Computed values

Task: estimate the r2SCAN result for MoPdZn2 (P4/mmm).
Answer: bulk resistivity × MFP, basal plane 8.940 10⁻¹⁶ Ω m² and c-axis resistivity–mean free path product 9.863 10⁻¹⁶ Ω m²

Task: estimate the PBEsol result for F4O2Rb2Te (I4/m).
Answer: V/N 19.4 Å³/atom

Q: What does HSE06 give for C6CdCs2FeN6 (Fm-3m) (under 4 GPa)?
A: The computed energy gap is 5.89 eV.

Task: estimate the mBEEF result for CGe13 (I-4m2) (remark: doubtful: it includes the strain energy of another functional's geometry).
Answer: formation energy from the elements 0.20 eV/atom

Task: estimate the PBEsol result for Ti4V4C3N (I4mm) (remark: without LO-TO splitting).
Answer: highest-frequency Γ mode without LO–TO splitting 661 cm-1

Task: estimate the PBEsol result for Ti2Bi5Se12 (C2/m).
Answer: V/N 26.5 Å³/atom

Q: What does HSE06 give for Au2MgSiTe4 (I-4)?
A: The computed smallest direct gap is 0.931 eV.

Q: What does HSE06 give for cubic double perovskite barium magnesium tungstate?
A: The computed smallest direct gap is 4.387 eV.